Calculated properties

With r2SCAN+rVV10, we obtain for the reaction C2F3O2* → CF3* + CO2 at a full inhibitor layer of CF3COOH (bound by CF3COOH → C2O2F3* + ½ H2; 5.6 per nm²) on bare TiN(100) (1.78 nm² cell) (remark: this method missed its lab check on layers' densities and losses; a higher saddle may lie on the way) an activation energy (E_act) of 3.03 eV. With transition-state theory on HSE06-D3(BJ)//r2SCAN+rVV10, we obtain for the reaction Cl* + MoO2Cl2 → MoO2Cl3* (bound by one of its O in the place of that Cl) on chlorinated m-HfO2(-111) (2.3 terminal Cl/nm², 6.9 bridging Cl/nm²) (1.31 nm² supercell, gas pressure 10 Pa) (remark: r2SCAN+rVV10 missed its lab check on sticking probabilities; includes the strain of a crowded layer) an Arrhenius activation energy at 250 °C, relative to the adsorbed state of 0.61 eV, a log k (base 10, k in s⁻¹) for the surface reaction from the adsorbed state at 250 °C of 5.6, a log10 of the reverse rate constant in s⁻¹ at 250 °C of 6.9 and a log10 of the one-way (forward) rate per site in s⁻¹ at 250 °C, with no reverse reaction of -1.5. With ωB97M-V//r2SCAN+rVV10, we obtain for the reaction [C2H3O2]* + CoCp(CO)2 → [C2H3O2]Co(C5H5)(CO)* + CO (CoCp(CO)2 = dicarbonyl(cyclopentadienyl)cobalt) at a full inhibitor layer of acetic acid (bound by AcOH + OH* → C2H3O2* + H2O; 3.4 per nm²) on non-crystalline SiO2 with 4.1 surface OH groups per square nanometer (supercell area of 1.45 nm²) (remark: not checked against measurements; one patch of a glass that a learned potential made; the slab has a lower form) a reaction energy to the adsorbed products, relative to the separated reactants of 0.84 eV and an overall energy change of reaction from isolated reactants to isolated products of 1.04 eV. With transition-state theory on r2SCAN+rVV10, we obtain for the reaction C2F3O2* + H2O → CF3COOH + OH* at a full inhibitor layer of CF3COOH (bound by CF3COOH → C2O2F3* + ½ H2; 6.3 per nm²) on clean Ru(0001) surface (1.57 nm² supercell, gas pressure 10 Pa) (remark: this method missed its lab check on layers' densities and losses; the loss may only thin the layer) a log10(r_net / s⁻¹) per site at 150 °C, competing reactions neglected of -1.1, a log10(r_net / s⁻¹) per site at 250 °C, competing reactions neglected of 0.8, a log10(r_net / s⁻¹) per site at 350 °C, competing reactions neglected of 0.8 and a log10(r_net / s⁻¹) per site at 450 °C, competing reactions neglected of 0.7. With rev-vdW-DF2//r2SCAN+rVV10, we obtain for the reaction [C6H5N]H* + HfCp(OMe)3 → [C6H5N]Hf(C5H5)(OMe)2* + MeOH (HfCp(OMe)3 = (cyclopentadienyl)trimethoxohafnium) at a full inhibitor layer of aniline (bound by aniline → C6H6N* + ½ H2; 5.4 per nm²), less one molecule per cell, on clean Cu(111) surface (supercell area of 1.48 nm²) (remark: not checked against measurements) an apparent activation energy relative to the separated reactants of 2.33 eV, an E_TS − E_IS, with the adsorbed state as initial state (IS) of 2.83 eV, a reaction energy to the adsorbed products, relative to the separated reactants of 2.11 eV and an overall energy change of reaction from isolated reactants to isolated products of 2.72 eV. Calculations on tetrakis(dimethylamido)hafnium adsorbed on a full inhibitor layer of dichlorodimethylsilane (bound by SiMe2Cl2 → SiC2H6* + 2 Cl*; 2.0 per nm²) on clean W(110) surface (1.48 nm² supercell, gas pressure 10 Pa) with transition-state theory on optB88-vdW//r2SCAN+rVV10 (remark: not checked against measurements; the inhibitors move aside, over an unknown barrier; with estimated vibrations) yield a log10 of the equilibrium fractional coverage by the intact molecule at 250 °C, ignoring reactions of -7.3.